fifth intermediate in the aqueous cleavage of the Si-N bond of Si(NH2)3-N(CH3)2 (a cluster model of SiCN) by water (helped by H3PO4), 3 further explicit waters, etchant at 1 mol/L, associative path; at this point: adduct / ωB97M-V/SMD//B3LYP-D4 / Si-N Wiberg bond order (bond to the leaving group): 0.42 / intrinsic atomic orbital charge on the central Si: 1.72 e / intrinsic atomic orbital charge on the leaving N: -0.48 e / Si-O Wiberg bond order (new bond): 0.68
dissociative electron capture by gaseous NiHBr to give NiH⁻ and atomic bromine / B2GP-PLYP-D3(BJ)//ωB97X-D3(BJ) (remark: not checked against measurements; a ground state's spin is unsure) / thermochemical threshold energy at 0 K: 2.84 eV
IrAl (space group Pm-3m), free-standing 0.64 nm thick (110) film, 3 atomic layers, with 7.9 F atoms/nm² adsorbed in an ordered layer on the top face / RPBE on rescaled r2SCAN geometries (remark: this method missed its lab check on elements' work functions) / work function (mean of the top and bottom faces): 5.47 eV
α-cristobalite SiO₂ (101) with silanol number αOH = 4.9 nm⁻² (single silanols), O atom (in a molecule with no bond to the surface; bonded to C; accepting 2 H bonds from O) of intact adsorbed 2,2,6,6-tetramethyl-3,5-heptanedione (enol), adsorbate coverage of 0.61 per nm² / HSE06 ΔSCF on r2SCAN+rVV10 geometries (remark: not checked against measurements) / core-level O 1s binding-energy shift (relative to O bonded to C in gaseous Hthd): 0.79 eV